Task: estimate the AM05 result for NbRu₃O₈ (space group C2/m) (at 10 gigapascals).
Answer: atomic volume 10.4 A^3/atom

Q: What does HSE06 give for IrPt₅Cu₄ (space group P4/mmm)?
A: The theoretical band gap Eg is 0.00 eV.

Task: estimate the PBEsol+DMFT result for Cu3NiSe2S2 (space group Cmm2).
Answer: largest screened d-shell local moment in the paramagnetic phase 0.176 μ_B, maximum short-time (τ = 0) d-shell moment 1.123 μ_B and mass enhancement m*/m 1.159

Q: What does r2SCAN give for SnSc2Se2Te2 (space group C2) (C2 order)?
A: The CBM effective mass is 0.51 m_e.